DFT results

DFT (LDA) run on CrIrGa2 [Fm-3m, no. 225], (110) facet, 8.5 Å thick film finished: density of electronic states g(E) within roughly 0.2 eV on either side of the Fermi level = 0.451 states/eV per atom, spin polarization ratio near the Fermi energy = 4.23 %, largest atomic spin magnetic moment = 3.130 μB
HISS run on SrCaIrAuIn4 [P1, no. 1] (remark: doubtful: it includes the strain energy of another functional's geometry) finished: mixing enthalpy with respect to Amm2 Sr2IrAuIn4 and Amm2 Ca2IrAuIn4 = 4.367 meV/atom
rMS-RPBEl run on Ir5GaAl4 [P4/mmm, no. 123], neutral vacancy on the Ir sublattice (site 1 of 3), pure-element reservoirs, 40-atom supercell (remark: doubtful: it includes the strain energy of another functional's geometry) finished: energy of formation = 1.59 eV
DFT (r2SCAN) run on Yb2MnS4 [Fd-3m, no. 227], neutral antisite Yb on the Mn sublattice, calculated in a cell of 28 atoms (remark: 4f moments left out) finished: density of electronic states g(E) within roughly 0.4 eV on either side of the Fermi level = 0.212 states/eV per atom, spin polarization ratio near the Fermi energy = -43.48 %, M_tot per cell = 14.63 μB, largest atomic spin magnetic moment = 4.217 μB